Computed values

| compound | space group | theory | volume [Å³ per atom] |
|---|---|---|---|
| AuVO3 | Imma | r2SCAN | 16.8 |